First-principles data

## gaseous YCl3(NHMe2)⁻, doublet, anion of: trichloro(dimethylamine)yttrium
ωB97X-D3(BJ) results
largest Cl–Y–N bond angle: 174 degrees